1. diamond cubic Si, gallium-vacancy complex (Ga_Si–V_Si), charge 0, spin 1/2, about Cs symmetry, nucleus: Ga with 3 Si at 2.37 to 2.38 Å, part of the defect, 4.06 Å from the atom with the most spin: r2SCAN on HSE06 geometries net spin on the atom (in its Voronoi cell) 0.002 electrons